Q: What does PBEsol give for Sc2CS [R-3m, #166] (remark: doubtful)?
A: The ωp ∥ c is 1.626 eV and the ρλ product along [001] is 95.37 10⁻¹⁶ Ω m².

Task: estimate the PBEsol result for MoGe [P4/nmm, #129] (remark: doubtful).
Answer: ωp ∥ c 3.134 eV

Task: estimate the PBEsol result for AuRh [P-6m2, #187].
Answer: ωp ∥ c 5.961 eV, orientationally averaged ρλ figure of merit 6.163 10⁻¹⁶ Ω m², ab-plane ρ × λ 6.555 10⁻¹⁶ Ω m² and ρλ product along [001] 5.504 10⁻¹⁶ Ω m²

Q: What does PBEsol give for W3Rh2Pt [P4/mmm, #123] (remark: doubtful)?
A: The ωp ∥ c is 4.511 eV.

Q: What does r2SCAN give for PtNiCuAl3 [P4mm, #99] (remark: doubtful)?
A: The ωp ∥ c is 5.108 eV.

Task: estimate the r2SCAN result for LaHf2Zn [P4/mmm, #123] (remark: doubtful).
Answer: ωp ∥ c 3.082 eV